Computed values

We ran PBEsol at r2SCAN's lattice on the H interstitial next to the O self-interstitial in A-type lanthanum(III) oxide (charge +1, at a 6-fold site of O, C1 symmetry, local vibrational mode: the highest of 4, mainly a stretch of O-H) and found that its harmonic frequency ω is 3286 1/cm.
We ran DFT (r2SCAN) on interstitial Ir in amorphous MgSiO3 (charge state +3, ground-state site in each structural model, averaged over models) (remark: a learned potential made the glass) and found that its Ir Bader charge is 1.43 e and its net spin moment is 0.0 μ_B.
We ran HSE06 on r2SCAN+rVV10 geometries on the 8-formula-unit BaTiO3 perovskite supercell with 4 Na substituted for Ba and 4 Ta for Ti (one SQS, stress-free, space group Cc) (remark: not checked against measurements) and found that its computed bandgap is 3.5 eV.
We ran optB86b-vdW on r2SCAN geometries on a Re-on-Ti substitution in titanium disilicide [Cmcm] (remark: not checked against measurements) and found that its Re impurity formation energy, referenced to bulk Re and bulk Ti is 2.38 eV.
We ran harmonic transition-state theory on r2SCAN+rVV10//rev-vdW-DF2 on MoOCl4* dissociation to MoCl4* + O* over Si-precovered, Si-terminated tetragonal MoSi2(112) (16.9 adatoms/nm²) (in-plane cell area 1.24 nm²) (remark: the same calculation in rev-vdW-DF2 missed its lab check on clean surfaces' barriers; the layer has a lower arrangement that the search missed; the surface itself rearranges; counts from the reactant's rearranged layer; only an estimate, as no saddle converged) and found that its base-10 logarithm of the reactive sticking coefficient at 300 °C is 0.0.
When near-interfacial V_O defect with one N atom added, a-SiO2 on a-InGaZnO4 (6.3 Å into the a-InGaZnO4 from interface 2) is calculated with HISS (remark: one site in one model; a metastable level in HSE06; the glass itself may hold the carrier; includes a wider rearrangement of the stack; the same calculation in HSE06 missed its lab check), the defect level (+2/+1) above E_V of a-InGaZnO4 is 2.96 eV.
We ran DFT (r2SCAN) on a Nb-on-Ba substitution in rhombohedral barium titanium oxide and found that its Bader charge on Nb for defect charge state q = +3 is 2.77 e and its Bader charge on Nb for defect charge state q = +2 is 2.38 e.
When Sn at the Σ9 (221)[1-10] symmetric tilt boundary in body-centred cubic Mo (solute in place of Mo, solute density per area 1.12 nm⁻²) is calculated with r2SCAN + Landauer transport (remark: this method missed its lab check on pure metals' clean boundaries; may not be converged), the solute-induced increase in specific grain boundary resistance is -0.017 fΩ m², the area-specific resistance is 0.877 fΩ m², the ⟨R⟩, average electron reflection probability is 51.2 % and the specific Landauer conductance (per unit area) is 0.5838 ×10¹⁵ S/m².
We ran DFT (r2SCAN) on GaN with 8.33% cation-site In doping in the layered-hexagonal (h-BN-type) phase, layers held planar (in-plane lattice fixed to that of wurtzite (0001) at +2% biaxial strain, one Ga44In4N48 special quasirandom structure) (remark: not checked against measurements) and found that its unit-cell dimension a is 3.279 Å and its c is 4.951 Å.
When Ti(CH3)Cl3 + SiH(CH3)3 → TiH(CH3)Cl2 + SiCl(CH3)3 (gas-phase ligand exchange) is calculated with ωB97X-D3(BJ), the first reactant's reacting Ti–Cl bond length is 2.17 Å, the first-reactant Mayer bond order for the Ti–Cl bond that undergoes reaction is 1.15, the Ti Hirshfeld charge (first reactant) is 0.45 e, the second reactant's reacting Si–H bond length is 1.49 Å, the Si-H Mayer BO (reacting bond, reactant 2) is 0.94 and the silicon partial charge in reactant 2 (Hirshfeld scheme) is 0.36 e.
When Ti on Ga's site next to Zn on Ga's site in β-Ga2O3 [C2/m] (charge +1, spin 1/2, on the Ga site with 4 O at a mean 1.84 Å and the Ga site with 6 O at a mean 2.00 Å, about C1 symmetry, nucleus: Ga with 6 O at 1.93 to 2.07 Å, 2.04 Å from the atom with the most spin) is calculated with hybrid DFT (HSE06), the site spin magnetisation (Voronoi-cell integration) is -0.006 electrons, the spin-up minus spin-down s occupation in the atom's PAW sphere is -0.003 electrons and the integrated p spin density inside the atomic PAW sphere is -0.005 electrons.
We ran DD-PBE0 on HSE06 geometries on Rh on Al's site in α-Al2O3 [R-3c] (charge -1, spin 1/2, about C1 symmetry, nucleus: Rh with 6 O at 2.03 to 2.21 Å, part of the defect and with the most spin) and found that its site spin magnetisation (Voronoi-cell integration) is 0.782 electrons.